When Pd2Si [P-62m, hexagonal] (+0.75% [11-20] uniaxial strain) is calculated with DFT (LDA), the near-Fermi-level density of states (DOS, window half-width ≈ 0.2 eV) is 0.199 states/eV per atom, the E_strain is 0.245 meV/atom and the uniaxial tensile stress (negative in compression) is 0.801 GPa.
When TaMoNiAl [F-43m, cubic] is calculated with DFT-PBEsol, the elastic stiffness coefficient c44 is 74.59 GPa, the νH is 0.339, the longitudinal sound velocity vl (polycrystalline) is 5.323 km s⁻¹, the transverse elastic wave velocity in the polycrystal is 2.627 km s⁻¹ and the Debye temperature ΘD from the average sound velocity is 360.4 K.
When Ca2IrZnC [P4/mmm, tetragonal] (at 20 GPa) is calculated with MGGAC, the theoretical band gap is 0.00 eV.
When Pb2OF2 [P42/nmc, tetragonal] (in the unit cell of Sn2OF2) is calculated with DFT (LDA), the theoretical band gap is 2.45 eV.
We ran PET-OMat-S (machine-learned potential) on CoNiRhSe4 [Cm, monoclinic] (remark: without LO-TO splitting) and found that its ω_max(Γ) is 232 cm-1.
We ran DFT-r2SCAN on Al6O [R-3m] and found that its lowest optical phonon frequency at Γ (imaginary shown as negative) is 99.60 cm-1.
When Pb2TeSe6 [P-31m, trigonal] is calculated with r2SCAN+D3(BJ), the ΔEf is -0.09 eV per atom.
When PbBiAsS5 [P-1, triclinic] is calculated with DFT-r2SCAN, the bulk modulus is 19 GPa.
When Ti4CoIr8Al3 [P4/mmm, tetragonal] (at 8 GPa) is calculated with r2SCAN+rVV10, the near-Fermi-level density of states (DOS, window half-width ≈ 0.4 eV) is 0.575 states/eV per atom, the spin polarisation in the vicinity of the Fermi level is -14.94 % and the largest single-site spin moment (m_max) is 2.210 μ_B.
When Ti3Sn [Pmmn] (-1% uniaxial strain along [001]) is calculated with vdW-DF2, the theoretical band gap is 0.00 eV.
When Ca4MgTe5 [R-3m, rhombohedral] (at 1.5 GPa) is calculated with GW (G0W0@PBE), the theoretical minimum direct band gap is 3.475 eV.
When La4PdPt3Si4 [P1, triclinic] (chemically ordered, P1) is calculated with DFT-PBEsol, the ΔEf is -1.11 eV per atom.
When Ti3Si5C8 [P3m1, trigonal] is calculated with DFT-PBEsol, the theoretical band gap is 0.70 eV.
We ran DFT (LDA) on Sb4S3 [R-3m, rhombohedral] (under biaxial strain of -1% in the (0001) plane) (remark: doubtful: it relaxed to a cell whose proportions differ from the given one's by over 8%) and found that its V/N is 24.7 Å3/atom.
We ran DFT-PBEsol on SrPtCd6 [P4/mmm] and found that its V/N is 24.1 Å3/atom.
When Zr2As2Te [Immm, orthorhombic] is calculated with DFT-r2SCAN, the near-Fermi-level density of states (DOS, window half-width ≈ 0.2 eV) is 0.109 states/eV per atom.